Computed values

According to r2SCAN+rVV10, tetragonal La₄Sb₂SnTe (#119) has a Sn 5p orbital occupancy per atom of 3.0, a tin 5p band centre (filled states only, Fermi level at zero) of -0.94 eV, a Sb 5s orbital occupancy per atom of 1.5, an antimony 5s band centre (filled states only, Fermi level at zero) of -8.72 eV, a Sb 5p orbital occupancy per atom of 3.7 and an antimony 5p band centre (filled states only, Fermi level at zero) of -1.90 eV.
At the r²SCAN level, tetragonal GaLa₂Pd₄Si₃ (#115) shows a Ga 4s orbital occupancy per atom of 1.2, a gallium 4s band centre (filled states only, Fermi level at zero) of -6.57 eV, a Ga 4p orbital occupancy per atom of 2.1, a gallium 4p band centre (filled states only, Fermi level at zero) of -3.10 eV, a Si 3p orbital occupancy per atom of 2.8 and a silicon 3p band centre (filled states only, Fermi level at zero) of -3.13 eV.
At the r²SCAN level, orthorhombic AsSc₃Se₂ (#71) shows a Se 4p orbital occupancy per atom of 4.8 and a selenium 4p band centre (filled states only, Fermi level at zero) of -5.09 eV.
At the r²SCAN level, SrRh2Al5 (Immm) shows a Rh 4d orbital occupancy per atom of 8.6, a rhodium 4d band centre (filled states only, Fermi level at zero) of -3.02 eV, an Al 3p orbital occupancy per atom of 2.1 and an aluminum 3p band centre (filled states only, Fermi level at zero) of -3.19 eV.
At the r²SCAN level, monoclinic Al₂EuMg₂N₄ (#8) shows a Eu 5d orbital occupancy per atom of 1.1, an occupied Eu 5d band center relative to the valence band maximum of -4.69 eV, a Eu 4f orbital occupancy per atom of 6.9, an occupied Eu 4f band center relative to the valence band maximum of -0.21 eV, an Al 3p orbital occupancy per atom of 0.9 and an occupied Al 3p band center relative to the valence band maximum of -5.63 eV.
According to r²SCAN, La2Pd8B (Amm2) has a B 2p orbital occupancy per atom of 2.3 and a boron 2p band centre (filled states only, Fermi level at zero) of -3.82 eV.
According to r²SCAN, monoclinic Ca₂Cu₇Zn₃ (#10) has a Cu 3d orbital occupancy per atom of 9.8, a copper 3d band centre (filled states only, Fermi level at zero) of -3.17 eV, a Zn 3d orbital occupancy per atom of 10 and a zinc 3d band centre (filled states only, Fermi level at zero) of -7.59 eV.
According to r2SCAN+rVV10, orthorhombic Ac₃S₇U (#63) has a S 3p orbital occupancy per atom of 4.5 and an occupied S 3p band center relative to the valence band maximum of -1.87 eV.
According to r2SCAN+rVV10, orthorhombic palladium ditelluride (#58) has a Pd 4d orbital occupancy per atom of 9.2, a palladium 4d band centre (filled states only, Fermi level at zero) of -3.64 eV, a Te 5s orbital occupancy per atom of 1.9, a tellurium 5s band centre (filled states only, Fermi level at zero) of -12.03 eV, a Te 5p orbital occupancy per atom of 4.1 and a tellurium 5p band centre (filled states only, Fermi level at zero) of -3.92 eV.
According to r²SCAN, orthorhombic Ba₂In₄IrNi (#38) has an In 5s orbital occupancy per atom of 1.3, an indium 5s band centre (filled states only, Fermi level at zero) of -5.56 eV, an In 5p orbital occupancy per atom of 2.4 and an indium 5p band centre (filled states only, Fermi level at zero) of -2.61 eV.
At the r²SCAN level, YZn5Ga2 (Immm) shows an Y 4d orbital occupancy per atom of 2.4, an yttrium 4d band centre (filled states only, Fermi level at zero) of -2.50 eV, a Zn 3d orbital occupancy per atom of 10, a zinc 3d band centre (filled states only, Fermi level at zero) of -7.90 eV, a Ga 4s orbital occupancy per atom of 1.5 and a gallium 4s band centre (filled states only, Fermi level at zero) of -7.22 eV.
At the r²SCAN level, stannite Cu₂HgS₄Sn shows a Sn 5p orbital occupancy per atom of 2.0, a S 3p orbital occupancy per atom of 4.8 and a sulfur 3p band centre (filled states only, Fermi level at zero) of -4.08 eV.